{"formula": "TiB2 (titanium diboride)", "sg": "P6/mmm", "case": "Sn impurity, chemical potentials bounded by the elemental phases or spontaneous vacancy formation, competing compounds not considered", "xc": "PBEsol on r²SCAN geometries", "remark": "the same calculation in r2SCAN missed its lab check; may not be converged with the cell's size; this route is in doubt", "Ti-rich equilibrium activation enthalpy of diffusion via V_Ti, with its most stable site as the zero of energy [eV]": 11.54, "equilibrium activation energy Q for diffusion via Ti vacancies in the B-rich limit, measured from its lowest-energy site [eV]": 7.55}